Formula; Space group; Theory; Remark; Mixing energy relative to Cs2MnF6 and Cs2MnH6 in the Fm-3m structure [meV/atom]
Cs2MnH5F; No. 107; hybrid DFT (HSE06); doubtful: it includes the strain energy of another functional's geometry; -21.12
Cs2MnHF5; I4mm; hybrid DFT (HSE06); doubtful: it includes the strain energy of another functional's geometry; -36.39